compound  space group  system  theory  remark  result
HfNi4Au  F-43m  neutral Ni vacancy, 24-atom cell  N12  -  density of states within about 0.4 eV of the Fermi level 0.823 states/eV per atom
LaNaS4Sr2  P2/m  neutral sulfur-site vacancy (next to 2 La, 1 Na and 3 Sr), simulation box of 32 atoms  r²SCAN+D4  doubtful  net spin moment of the cell 0.115 μB; largest spin moment on one atom 0.020 μB
IrNb2Rh  P4/mmm  neutral niobium antisite on the iridium site, simulation box of 32 atoms  HSE03  -  density of states within about 0.4 eV of the Fermi level 0.627 states/eV per atom
Pd4Bi4Te3Se  R3  -  optB88-vdW  -  volume 26 Å³/atom